First-principles data

When C18H10F2N2 [P21/c] is calculated with rVV10, the G$_{VRH}$ is 4.33 GPa, the Young's modulus (Voigt–Reuss–Hill average) is 11.80 GPa and the Poisson's ratio (Hill) is 0.363.
We ran PET-OMAD-S (machine-learned potential) on Sr2MgTe3 [P-3m1] and found that its G$_{VRH}$ is 22.79 GPa, its Young's modulus (Voigt–Reuss–Hill average) is 57.29 GPa, its elastic stiffness coefficient c$_{11}$ is 65.33 GPa, its elastic stiffness coefficient c$_{12}$ is 24.71 GPa, its elastic stiffness coefficient c$_{13}$ is 26.42 GPa and its elastic stiffness coefficient c$_{33}$ is 67.62 GPa.
We ran SevenNet-0 (machine-learned potential) on orthorhombic La$_{4}$Au$_{3}$Zn [Pmm2] and found that its G$_{VRH}$ is 8.90 GPa, its Young's modulus (Voigt–Reuss–Hill average) is 25.35 GPa, its Poisson's ratio (Hill) is 0.425, its polycrystalline longitudinal sound velocity is 2.756 km s⁻¹, its S-wave velocity of the polycrystalline material is 0.997 km s⁻¹ and its Θ$_{D}$ (elastic) is 110.9 K.
We ran PET-OMat-S (machine-learned potential) on tetragonal BaLa$_{4}$Y$_{4}$ [I4/mmm] and found that its G$_{VRH}$ is 11.76 GPa, its Young's modulus (Voigt–Reuss–Hill average) is 30.44 GPa, its elastic stiffness coefficient c$_{11}$ is 44.49 GPa, its elastic stiffness coefficient c$_{12}$ is 6.91 GPa, its elastic stiffness coefficient c$_{13}$ is 21.49 GPa and its elastic stiffness coefficient c$_{33}$ is 33.20 GPa.
We ran PET-OMAD-S (machine-learned potential) on orthorhombic Sr$_{2}$SnAs$_{2}$ [Immm] and found that its G$_{VRH}$ is 25.97 GPa, its Young's modulus (Voigt–Reuss–Hill average) is 66.05 GPa, its Poisson's ratio (Hill) is 0.272, its polycrystalline longitudinal sound velocity is 3.878 km s⁻¹, its S-wave velocity of the polycrystalline material is 2.172 km s⁻¹ and its Θ$_{D}$ (elastic) is 240.6 K.
We ran PET-OMAD-S+D3(BJ) (machine-learned potential) on monoclinic In$_{2}$Ga$_{2}$SSe$_{3}$ [Pm] and found that its G$_{VRH}$ is 20.20 GPa, its Young's modulus (Voigt–Reuss–Hill average) is 50.98 GPa and its Poisson's ratio (Hill) is 0.262.
We ran MACE-MPA-0 (machine-learned potential) on tetragonal HfMn$_{2}$AsP [P4/nmm] and found that its G$_{VRH}$ is 42.65 GPa, its Young's modulus (Voigt–Reuss–Hill average) is 115.2 GPa, its maximum phonon frequency at Γ (simulation cell) is 392.1 1/cm, its energy relative to the ordered P4/mmm structure is 18.79 meV per atom, its Poisson's ratio (Hill) is 0.351 and its polycrystalline longitudinal sound velocity is 4.494 km s⁻¹.
When hexagonal NaScSe$_{2}$ [P6$_{3}$/mmc] (on the lattice of NaScS2) is calculated with PET-OMAD-S (machine-learned potential), the G$_{VRH}$ is 30.87 GPa, the Young's modulus (Voigt–Reuss–Hill average) is 81.74 GPa, the elastic stiffness coefficient c$_{11}$ is 122.1 GPa, the elastic stiffness coefficient c$_{12}$ is 56.68 GPa, the elastic stiffness coefficient c$_{13}$ is 61.13 GPa and the elastic stiffness coefficient c$_{33}$ is 97.42 GPa.